Calculated properties

- Sn(101) (I4₁/amd)/Pd₃P₂S₈(0001) (P3̄m1): r²SCAN+rVV10 with HSE06 band edges (remark: this method failed a lab check: a barrier's change between two metals on one substrate) n-type Schottky barrier 0.378 eV, p-type Schottky barrier 2.15 eV
- HgCdTe₂(100) (P4̄m2) [zincblende (110)]/InS(010) (Pnnm) stack: r²SCAN+rVV10 with HSE06 band edges valence band offset ΔEv (positive if lower in InS) 0.667 eV, conduction band offset ΔEc (positive if lower in InS) -0.788 eV